First-principles data

Compound  Space group  System  Theory  Result
orthorhombic Sc2InAlN4 (scandium indium aluminum nitride)  Pmm2  Cd incorporated on the Al sublattice, substitution level 1/4  B3LYP  computed gap between the highest occupied and lowest unoccupied levels 0.000 eV
trigonal AlGa5N4As2  P3m1  neutral Al self-interstitial, supercell of 36 atoms  DFT-LDA  computed gap between the highest occupied and lowest unoccupied levels 0.000 eV
trigonal Zn2Mg2S3Se  P3m1  Sb incorporated on the Se sublattice, ε_biaxial = +1.6%, strain plane (0001) in the ordered-cell basis, doping level 1/4  HSE06 hybrid DFT  computed gap between the highest occupied and lowest unoccupied levels 0.000 eV
monoclinic ScTaO4 (scandium tantalum oxide)  C2/c  Ti incorporated on the Sc sublattice, substitution level 1/4  PBE0  computed gap between the highest occupied and lowest unoccupied levels 3.492 eV; net spin magnetisation per cell 1 μB; largest local spin magnetic moment μ_spin 0.732 μB
Hf2Te3S3  -  Zr incorporated on the Hf sublattice (10-fold site) in a sheet, doped with 8.33% zirconium, biaxially strained in-plane by +1%  DFT (PBEsol)  computed gap between the highest occupied and lowest unoccupied levels 0.000 eV
trigonal Ga4TeSe3  P3m1  S incorporated on the Se sublattice (site 2 of 3), substitution level 1/12  HSE06@PBE  computed gap between the highest occupied and lowest unoccupied levels 1.271 eV
monoclinic Ga2AlSb3 (gallium aluminum antimonide)  Pm  Pb incorporated on the Ga sublattice (site 2 of 4), substitution level 1/8  r2SCAN meta-GGA  computed gap between the highest occupied and lowest unoccupied levels 0.000 eV
Ti2La2O7 pyrochlore  -  vanadium incorporated on the Ti sublattice, substitution level 1/8  HSE03  computed gap between the highest occupied and lowest unoccupied levels 2.526 eV; net spin magnetisation per cell 1 μB; largest local spin magnetic moment μ_spin 0.816 μB